Calculations on an O atom (neighbours Ga at 1.85 Å (which has 4 O), Zn at 2.00 Å (4 O), Zn at 2.08 Å (5 O), Zn at 2.28 Å (5 O); H at 2.00 Å; 2.0 Å from the defect) at interstitial H (charge 0; as H on metal; nearest metals Zn at 1.8 Å, Ga at 2.3 Å, Zn at 2.4 Å, Ga at 2.5 Å and Ga at 3.3 Å) in amorphous InGaZnO4 (cooled at 270 K/ps) with HSE06 on r2SCAN geometries (remark: a learned potential made the glass; the structure isn't a minimum in HSE06; this form is never the stable one in HSE06) yield a net s spin on the atom (in its PAW sphere) of 0.009 electrons and a net p spin on the atom (in its PAW sphere) of 0.108 electrons.